First-principles data

HSE predicts that La on Ca's site in CaAgScS3 (space group P21/m) has a transition level above valence band (+1/0) of 1.54 eV and a transition level below conduction band (+1/0) of 0.02 eV.
r2SCAN with HSE06 band edges predicts that fluorine on the oxygen site in AlVO4 (aluminum vanadium oxide) (space group C2/m) (site 4i at 0.14 0 0.01) (remark: further charges may be stable) has an emission width at 300 K (hole capture at charge 0) of 0.57 eV.
r²SCAN predicts that the (1 0 1) face of Hf4CuP (hafnium copper phosphide) (space group P4/mcc) (2 Hf termination above CuP) has an outer atoms move out from slab middle (Hf) of -0.17 Å.
HSE predicts that the nitrogen vacancy paired with aluminum on the silicon site in Si2N2O (space group Cmc21) (remark: Al_Si–v_N can rearrange into a lower defect; v_N(0) can rearrange into a lower defect; v_N can rearrange into a lower defect) has a binding energy (positive if they attract) (Fermi level at mid-gap) of 1.44 eV and a binding energy (positive if they attract) (between neutral defects) of 3.96 eV.
r2SCAN with HSE06 band edges predicts that the indium vacancy in ordered In0.5Al0.5N (space group Pmc21) (in equilibrium with the phases into which the crystal would decompose) has a formation energy with Fermi level at valence band top (charge +3) of 3.89 eV, a formation energy with Fermi level at valence band top (charge +2) of 4.75 eV, a formation energy with Fermi level at valence band top (charge 0) of 5.99 eV, a formation energy with Fermi level at valence band top (charge -1) of 7.43 eV, a formation energy with Fermi level at valence band top (charge -2) of 9.33 eV and a formation energy with Fermi level at valence band top (charge -3) of 11.85 eV.
r²SCAN predicts that a self-trapped hole (STH) in TiGeO4 (space group Cmmm) has a trapping energy of 0.07 eV, a level above valence band of 0.84 eV and a distortion energy of 0.77 eV.
HSE predicts that a random alloy of Ge0.933Mg0.067Te (space group R3m) has a calculated band gap of 0.93 eV.
r²SCAN predicts that Cd on In's site next to Cd on In's site in zinc-blende InP (space group F-43m) has a transition level above valence band (-1/-2) of 0.28 eV.
r²SCAN predicts that the (1 1 0) face of PbTiO3 (lead titanium oxide) (space group P2/c) (O termination above PbTi) has a surface energy of 0.60 J/m2.
r2SCAN with HSE06 band edges gives nitrogen on the oxygen site in CaTe3O8 (space group C2/c) (site 8f at 0.1 0.09 0.41) a transition level above valence band (+3/+2) of 0.69 eV, a transition level below conduction band (+3/+2) of 3.01 eV, a transition level above valence band (0/-1) of 1.30 eV and a transition level below conduction band (0/-1) of 2.39 eV.
r²SCAN gives the (1 1 0) face of V7S8 (vanadium sulfide) (space group P-1) (2 S termination above V and, on the other side, V termination above 2 S, V, VS2 and 2 V) a mean surface energy of 0.93 J/m² and a mean tensile surface stress averaged over directions of 1.1 N/m.
r2SCAN with HSE06 band edges gives Sn on W's site in Cu6SnWSe8 (space group F-43m) (in the growth that favours it most) (remark: further charges may be stable) a formation energy with Fermi level at valence band top (charge -2) of 3.77 eV.
r²SCAN gives hexagonal HoO3H3(11-20) (2 H termination above O and O) (remark: 4f levels left out) a calculated gap at face of 4.23 eV.
r²SCAN predicts that a chemically disordered alloy of CuW0.125Mo0.875O4 (space group P-1) has a mean sizes of spin moments in atomic spheres (Cu) of 0.66 μB.
r2SCAN+rVV10 gives vacancy-ordered double perovskite TiRb2Br6(3 3 1) (2 Br (out of RbBr3) termination above RbBr (out of RbBr3) and Ti) an outer atoms move out from slab middle (Br) of 0.00 Å.
r2SCAN+rVV10 with HSE06 band edges gives Se vacancy in Cd2ZnTe2Se (space group Cmc21) (in the growth that favours it most) a formation energy with Fermi level at valence band top (charge +2) of 0.31 eV, a formation energy with Fermi level at valence band top (charge +1) of 1.22 eV, a formation energy with Fermi level at valence band top (charge 0) of 1.34 eV, a formation energy with Fermi level at valence band top (charge -1) of 3.23 eV and a formation energy with Fermi level at valence band top (charge -2) of 4.85 eV.
HSE gives interstitial hydrogen in RhGeTe (space group Pbca) a transition level above valence band (+1/0) of 0.66 eV and a transition level below conduction band (+1/0) of 0.00 eV.
r2SCAN with HSE06 band edges gives O vacancy in Zr3SiO8 (space group I-42m) (site 8i at 0.2 0.2 0.42, in the growth that favours it most) a formation energy with Fermi level in mid gap of -0.71 eV.
HSE gives Al2Ag2Te3Se(0 0 1) (space group C2) (Ag termination above Te, from the bulk band edges) an electron affinity of 3.56 eV.
r²SCAN gives tellurium on the arsenic site paired with a gallium-on-arsenic antisite in cubic GaAs a transition level above valence band (+1/0) of 0.04 eV and a transition level above valence band (0/-1) of 0.33 eV.
r²SCAN predicts that the (170) surface of BaSrGa3 (space group Cmcm) (ending in Ga (out of BaGa) over Ba (out of BaGa), Ga, Ga, Ga (out of BaGa), Sr, Ba (out of BaGa) and Ga) has a work function of 3.02 eV.
HSE predicts that the tellurium vacancy in Au3NbTe4 (gold niobium telluride) (space group P-43m) has a transition level above valence band (0/-1) of 1.01 eV, a transition level below conduction band (0/-1) of 0.56 eV, a transition level above valence band (-1/-2) of 1.40 eV and a transition level below conduction band (-1/-2) of 0.18 eV.
r2SCAN+rVV10 gives ScGeTe3 (space group P21/m) an exfoliation energy of 19.0 meV/Å², an exfoliation energy of 55 meV/atom, an exfoliation energy from a better stacking of 21.0 meV/Å², a layer states at Fermi level of 0.34 per eV per atom and a layer work function of 5.43 eV.
r²SCAN predicts that the (112) surface of Cu2O (space group I41/amd) (ending in Cu over O, from the bulk band edges) has an electron affinity of 5.21 eV. Experiment gives Cu2O (cuprite, Pn-3m) an electron affinity of 3.1 eV (300 K, approximate value).
r²SCAN predicts that an isolated P impurity in LaRh2Ge2 (lanthanum rhodium germanide) (space group I4/mmm) (remark: it replaces Ge) has a heat of solution at saturation of 0.16 eV and a change of volume of -4.1 Å³ per solute atom.
HSE predicts that Cr on Ga's site in wurtzite GaN (space group P63mc) has an emission width at 300 K (hole capture at charge 0) of 0.58 eV.
r2SCAN+rVV10 predicts that Sr4As2Te(1 1 1) (space group Fd-3m) (half a plane of As termination above Te, from the bulk band edges) has an ionization energy of 4.93 eV.
r2SCAN with HSE06 band edges gives carbon on the nitrogen site in K3P6N11 (space group P4132) (site 8c at 0.2 0.2 0.2) a transition level above valence band (+1/0) of 0.53 eV, a transition level below conduction band (+1/0) of 4.87 eV, a transition level above valence band (0/-1) of 2.01 eV and a transition level below conduction band (0/-1) of 3.38 eV.
HSE gives interstitial hydrogen in B1 BaO a transition level above valence band (+1/-1) of 2.84 eV and a transition level below conduction band (+1/-1) of 0.49 eV.
r2SCAN with HSE06 band edges predicts that the titanium vacancy in Li2Ti6O13 (lithium titanium oxide) (space group C2/m) (site 4i at 0.23 0 0.77) (remark: further charges may be stable) has an emission width at 300 K (electron capture at charge -1) of 0.85 eV.
r²SCAN gives the (1 0 0) face of K2Y4Cu4Se9 (potassium yttrium copper selenide) (space group C2/m) (half a plane of Se termination above K) a surface energy of 0.44 J/m2.
HSE predicts that aluminum on the hafnium site in Mg2HfO4 (magnesium hafnium oxide) (space group C2/m) (remark: further charges may be stable) has a transition level above valence band (0/-1) of 0.94 eV and a transition level below conduction band (0/-1) of 4.54 eV.